Q: What does WC give for a (110)-oriented Ag1 Ti1 surface [P4/nmm] (4.0 Å film)?
A: The average DOS within approximately ±0.2 eV of the Fermi level is 1.212 states/eV per atom.